DFT results

compound  system  functional  remark  core-level Mo 3d5/2 binding energy (from the Fermi level, calibrated to one measured line) [eV]  core-level Mo 3d5/2 binding-energy shift (relative to the substrate's own line) [eV]  initial-state part of the Mo 3d5/2 shift (relative to the substrate's own line) [eV]  final-state (screening) part of the Mo 3d5/2 shift (relative to the substrate's own line) [eV]
uncovered (110) face of molybdenum  surface Mo atom (bonded to 10 Mo, and to O of the adsorbate; 0.1 Å above the adsorbate-free surface's top heavy atom) beside intact adsorbed RuCpEt(CO)2, adsorption density 0.89 nm⁻²  r2SCAN ΔSCF on r2SCAN+rVV10 geometries  its lab check passed, but had no case like this  227.89  -0.01  0.15  -0.16